{"formula": "Ga1 O3 Sc1", "sg": "P6_3cm, #185", "xc": "G₀W₀@r2SCAN", "least direct gap by G0W0 from r2SCAN [eV]": 5.60, "excess of the least direct gap over the band gap by G0W0 from r2SCAN [eV]": 0.08}
{"formula": "Cl1 Li1", "sg": "P6_3mc, #186", "case": "start: r²SCAN", "xc": "G₀W₀@r2SCAN", "least direct gap by G0W0 from r2SCAN [eV]": 9.38, "excess of the least direct gap over the band gap by G0W0 from r2SCAN [eV]": 0.00, "experiment": "Cl1 Li1 (Fm-3m): band gap 9.5 eV (approximate, exciton absorption not clearly separated, optical absorption)"}
{"formula": "brownmillerite Sr2In2O5", "sg": "Ima2", "xc": "G₀W₀@r2SCAN", "least direct gap by G0W0 from r2SCAN [eV]": 2.84, "excess of the least direct gap over the band gap by G0W0 from r2SCAN [eV]": 0.00}
{"formula": "S2 Tl1 Y1", "sg": "R-3m, #166", "xc": "G₀W₀@r2SCAN", "least direct gap by G0W0 from r2SCAN [eV]": 3.89, "excess of the least direct gap over the band gap by G0W0 from r2SCAN [eV]": 1.34}